Calculated properties

gas-phase oxidative addition of CH₃CH₂I at Rh(C₂H₄)₂(acac) to form Rh(C₂H₄)₂(C₂H₅)(acac)I (acac: acetylacetonate) was studied in ωB97X-D3(BJ), where its C-I distance (broken bond, in the product) equals 3.20 Å, its C-I Mayer bond order (broken bond, in the product) equals 0.00, its Rh-C distance (new bond in the product) equals 2.07 Å, its Rh-C Mayer bond order (new bond in the product) equals 0.97, its Rh-I distance (new bond in the product) equals 2.61 Å and its Rh-I Mayer bond order (new bond in the product) equals 0.98.